Simulation summary

HSE12s predicts that S substituting for O (1-fold site) in a sheet of ZrW2O8 (1 in 24) has a calculated widest DOS gap near the Fermi level E_F of 3.849 eV and a calculated occupied-unoccupied gap of 3.849 eV. WC predicts that a Sb_P (q = 0) center in La2 Ni2 P1 Sb1 [P-6m2, No. 187] (24-atom supercell) has a density of states N(E) averaged over approximately E_F ± 0.4 eV of 0.641 states/eV per atom.